DFT results

compound, symmetry, case, theory, remark, result
beta-Si3N4, P63/m, -, PBEsol (partly with r2SCAN force constants) + 3- and 4-phonon and isotope scattering, not checked against measurements; this method makes the pure crystal's conductivity far too high, average scattering rate τ⁻¹ of 2 THz phonons at 300 K 8.0 ns⁻¹; average scattering rate τ⁻¹ of 3 THz phonons at 300 K 17 ns⁻¹; average scattering rate τ⁻¹ of 4 THz phonons at 300 K 21 ns⁻¹; average scattering rate τ⁻¹ of 6 THz phonons at 300 K 46 ns⁻¹; average scattering rate τ⁻¹ of 8 THz phonons at 300 K 65 ns⁻¹; average scattering rate τ⁻¹ of 12 THz phonons at 300 K 110 ns⁻¹
bare α-Al2O3(0001), -, "I atom (in I3Ti; bonded to Ti, and to Al of the surface; one of 3 alike) of reacted TiI4 (split into I3Ti (on Al and O) and I (on Al)), coverage 0.73 per nm²", r2SCAN on r2SCAN+rVV10 geometries, "other products may be lower; less sure, as electrons probably drifted into a level that the hole pulls down", "I Bader charge (core-hole state, incl. hole charge) 0.06 e; Bader electrons gained by the adsorbate upon core-hole creation (overestimates the charge transfer) 0.24"
AlH2* + CuCl* -> AlH2Cl* + Cu* on Al-terminated θ-CuAl2 (001), -, -, harmonic transition-state theory on rev-vdW-DF2, "this method missed its lab check on barriers; the saddle is only one stage's, and another may be higher; a lower minimum lies just before the saddle; DFT didn't follow the whole path", "log10 of the forward rate constant in s⁻¹ at 200 °C, per site at unit coverages 9.1; log10 of the forward rate constant in s⁻¹ at 300 °C, per site at unit coverages 9.7; log10 of the forward rate constant in s⁻¹ at 400 °C, per site at unit coverages 10.1"
initially clean Ir(111) after adsorption of 23.6 F atoms per nm², -, 0.76 nm² surface cell, rev-vdW-DF2//r2SCAN+rVV10, "a rebuilt layer, which a real surface needn't reach; r2SCAN+rVV10 missed its lab check on level shifts", work function 8.09 eV; ΔΦ relative to the unmodified surface 2.32 eV
ordered In0.75Al0.25As, P-43m, "substitutional C impurity at the Al site (CAl), chemically ordered alloy", HSE06 + a hydrogenic model with r2SCAN's band mass, "spin-orbit coupling matters here, and is left out; this method missed its lab check", (+/0) level relative to the valence band maximum 1.04 eV; (+/0) level's depth below the conduction band minimum 0.00 eV
4H-SiC, P63mc, "vacancy of C, on the quasi-cubic site of C, net spin 0 μB at charge +2 and 1 μB at charge +1", DD-r2SCAN + one-dimensional multiphonon theory with HSE06 coupling, "the carrier changes its orbital on the way; such values missed their lab check badly, and real capture can be far faster", "direct multiphonon-emission cross section for valence-band hole capture at 300 K, q = +1 7.7e-22 cm²"
amorphous HfO2 with 6.7 OH/nm², -, "pivalic acid adsorbed, 1.19 nm² supercell", transition-state theory on rev-vdW-DF2//r2SCAN+rVV10, not checked against measurements; one patch of a glass that a learned potential made, activation energy of non-dissociative desorption at 250 °C (Arrhenius) 1.28 eV; log10 of the molecular desorption rate constant in s⁻¹ at 150 °C 2.9; log10 of the molecular desorption rate constant in s⁻¹ at 250 °C 5.8; log10 of the molecular desorption rate constant in s⁻¹ at 350 °C 7.8; log10 of the molecular desorption rate constant in s⁻¹ at 450 °C 9.2
initial complex of ZrCl4 with Al(CH3)3 on the gas-phase ligand-exchange pathway to Zr(CH3)Cl3 + Al(CH3)2Cl, -, multiplicity = 1, ωB97X-D3(BJ), -, r(Al–Cl) for the bond made in the reaction 2.25 Å; Mayer bond order (MBO) of the Al–Cl bond created during the reaction 0.69
W_3 cluster on clean Si-Co-Si-trilayer-terminated CoSi2(111), -, not reacted with the substrate, RPBE, the same calculation in r2SCAN+rVV10 missed its lab check; rests on an intact structure that is metastable against reacting with the surface, energy of the heaped or upright form less the flat-lying form 3.75 eV
gas-phase reaction GeH2I2 → GeH2I + I, -, -, a collision-limit estimate on PBE0-D3(BJ), not checked against measurements, log10 of an upper bound on the high-pressure rate constant in s⁻¹ at 200 °C -11.9; log10 of an upper bound on the high-pressure rate constant in s⁻¹ at 300 °C -6.9; log10 of an upper bound on the high-pressure rate constant in s⁻¹ at 400 °C -3.4
gaseous NiCpH, -, name: (cyclopentadienyl)hydridonickel, ωB97X-D3(BJ), -, Hirshfeld charge of the nickel atom 0.24 e; q_Hirshfeld(Cp) -0.07 e; Hirshfeld charge on the terminal H atom bonded to the central Ni -0.16 e; Hirshfeld spin population on the Ni atom 1.63; Hirshfeld spin population of the cyclopentadienyl (Cp) group 0.32; spin population (Hirshfeld) of the terminal hydrogen attached to the central nickel 0.05
conversion of adsorbed cyclo[C(CH)CCHCHCH] into adsorbed CHCCHCHCHC on the Si-terminated (011) face of IrSi (axis order b < a < c), -, -, rev-vdW-DF2, this method missed its lab check; a much lower path may exist, barrier height from the adsorbed reactant to the transition state 1.55 eV
amorphous InGaZnO4 with 6.9 OH/nm², -, "reaction O-H* + O-SiHCl2* → (O)2SiHCl* + HCl (later ligand exchange; following O-H* + SiHCl3 → O-SiHCl2* + HCl; the grafted Si is bonded to one O of the surface), 1.16 nm² surface cell", r2SCAN+rVV10, one patch of a glass that a learned potential made; the saddle covers only part of the step, "R(H-Cl) in the transition-state geometry, new bond 2.31 Å; R(Si-O) in the transition-state geometry, new bond 2.05 Å; transition-state interatomic distance of the O–H bond broken in the reaction 0.96 Å; transition-state interatomic distance of the Si–Cl bond broken in the reaction 2.13 Å; lower bound on ν_imag at the transition state 37 cm^-1"
"non-polar orthorhombic (Pbcn) HfO2 with Si on 6.25% of the cation sites, with the dopants filling adjacent cation planes in turn, normal to the polar phase's b axis", -, "no applied stress or strain, modeled with a Hf30Si2O64 cell", LDA, not checked against measurements, smallest pseudocubic lattice constant 4.852 Å; intermediate-length cell edge in the pseudocubic setting 5.087 Å; longest edge of the pseudocubic cell 5.568 Å
amorphous In-Ga-Zn oxide (In:Ga:Zn = 1:3:2), -, "O atom (bonded to 2 Ga and 1 Zn at 1.82 to 1.92 Å), defect-free, quenched sample 5", r2SCAN, such values missed their lab check; a learned potential made the glass, ¹⁷O quadrupole coupling constant (C_Q) 4.66 MHz; EFG asymmetry parameter η 0.38
bare TiN(100), -, "surface N atom (bonded to 5 Ti, and to Zr of the adsorbate; 0.1 Å above the adsorbate-free surface's top heavy atom) beside intact adsorbed Zr(NMe2)4, coverage 0.86 per nm²", RPBE ΔSCF on r2SCAN+rVV10 geometries, "its lab check passed, but had no case like this", "N 1s binding energy (referenced to the Fermi level, calibrated to one measured line) 397.18 eV; binding energy offset of the nitrogen 1s photoemission peak from the substrate's own peak -0.04 eV"
hydrogen interstitial near the heterointerface of an amorphous HfO2 film on amorphous In3GaZn2O8, -, "z = 0.1 Å into a-HfO2 (z = 0 at interface 2), nearest bonded atoms 1 O at q = +1, 1 Hf and 1 In at q = -1", HSE06, one site in one model, "net spin moment of the cell at charge +1 0.00 μB; d_min of the H atom (bond to O, q = +1) 0.961 Å; atomic charge of H in the intrinsic atomic orbital basis, charge state +1 0.39 e"
tBuOH adsorbed on bare Co(0001), -, "coverage 1.19 per nm², intact", r2SCAN+rVV10, this method missed its lab check, "electronic adsorption energy ΔE_ads, exothermic negative -0.87 eV"
COOH adsorbed on Cl-precovered Rh(111) with 6.0 Cl atoms per nm², -, surface cell area 1.01 nm², RPBE//rev-vdW-DF2, the same calculation in rev-vdW-DF2 missed its lab check on clean surfaces, "E_form (ref. H2O(g), CH4(g), H2(g)) 2.31 eV; coverage-induced change in adsorption energy from the clean surface (positive if weaker) 0.31 eV"
gas-phase reaction AlMe2(OH) → AlMe2 + OH, -, -, PBE0-D3(BJ), -, "r(Al-O), leaving ligand, reactant geometry 1.705 Å; total bond order to the leaving ligand (Wiberg-Mayer analysis) 0.83; relaxed stretching force constant of the bond being broken 384 N/m; QTAIM charge of the leaving ligand in the reactant -0.85 e; De to unrelaxed fragments 538 kJ mol⁻¹"
hexagonal BN, -, "H–H defect pair (H_i–H_i), at the measured lattice, charge +1, spin 1/2, about Cs symmetry, nucleus: B with 1 H at 1.34 Å and 3 N at 1.46 to 1.56 Å, 1.34 Å from the atom with the most spin", HSE06, this charge is never the stable one; in a test radical the isotropic part was over 25% off the all-electron value, A(¹¹B) principal value (smallest in magnitude) 12.6 MHz; principal ¹¹B hyperfine coupling constant with the second-largest absolute value -22.0 MHz; ¹¹B principal hyperfine component Azz (largest in magnitude) -23.4 MHz; core polarisation term of the ¹¹B isotropic HFCC -9.97 MHz
single Mo atom inserted into an amorphous SiCN:H network with 39 at.% H, -, EF − E_VBM = Eg/2, DD-PBE0 on r2SCAN geometries, not checked against measurements; the glass is a bond-switching model; no lower charge was tried, most stable charge state 0.00 e
Si(001) surface covered with Si2N2O, -, "Si dangling bond (backed by three Si, a centre of the Pb family) near the interface, 0.8 Å into the Si from interface 1, total charge 0, reaction: Si• + HF → Si-F + H", r2SCAN+rVV10 + transition-state theory with a kT/h prefactor, "one path at one site in one model; the released atom ends up bonded, not free; an end point may not be fully relaxed; not checked against measurements", decadic logarithm of the ZPVE-corrected rate constant of the reverse reaction in s⁻¹ at 125 °C -8.7; decadic logarithm of the ZPVE-corrected rate constant of the reverse reaction in s⁻¹ at 400 °C 0.3
amorphous InZnO_x (In/Zn = 2/1), -, "O atom (bonded to 3 In and 1 Zn; 3.72 Å from the defect) at interstitial H (charge -1; as a hydroxyl; nearest metals In at 2.5 Å, In at 2.8 Å, In at 2.8 Å, In at 3.1 Å and In at 3.4 Å)", r2SCAN, "such values missed their lab check; a learned potential made the glass; metals trap two of the electrons, and in HSE06 such forms are almost never as stable as charge +1; includes a lasting rearrangement of the glass; the sign means little, as η is near 1", ¹⁷O quadrupole coupling constant (C_Q) -2.44 MHz; EFG asymmetry parameter η 0.96